Computed values

formula, case, functional, remark, result
oxygen vacancy with incorporated nitrogen near the interface between amorphous Al₂O₃ and the amorphous InGaZn₄O₇ beneath it, "within non-crystalline InGaZn₄O₇, 6.4 Å from interface no. 1", HSE06, one site in one model; a metastable level; the glass itself may hold the carrier; the passivant doesn't stay bonded at the defect; a nearby site is lower; a lower state of another sort isn't counted; includes a wider rearrangement of the stack; this method missed its lab check, transition level above valence band of amorphous InGaZn4O7 (+5/+4) 1.62 eV
interstitial Cu near the interface of amorphous HfO2 on amorphous InGaZn4O7, "1.7 Å into the amorphous InGaZn4O7 from interface 2, bonded to 4 O at charge +3, bonded to 3 O + 2 Zn at charge +1", HSE06, one site in one model; the glass itself may hold the carrier; includes a wider rearrangement of the stack; the defect moves or rebonds away from this site; its depth differs with its charge, transition level above valence band of amorphous InGaZn4O7 (+3/+2) 0.68 eV; transition level below conduction band of amorphous InGaZn4O7 (+3/+2) 1.79 eV; transition level above valence band of amorphous HfO2 (+3/+2) 0.71 eV; transition level below conduction band of amorphous HfO2 (+3/+2) 4.85 eV